Formula; System; Theory; Remark; lg θeq for molecular adsorption at 250 °C, with no reactions considered
a-HfO2 slab with 6.7 surface OH per nm²; "H2O adsorbed on a full inhibitor layer of butyl(dimethylamino)dimethylsilane (bound by SiMe2(nBu)(NMe2) + H* → SiC6H15* + C2H7N; 2.5 per nm²), lateral cell area 1.19 nm², under 10 Pa of gas"; transition-state theory on r2SCAN+rVV10; "this method missed its lab check on layers' densities and losses; one patch of a glass that a learned potential made"; -2.3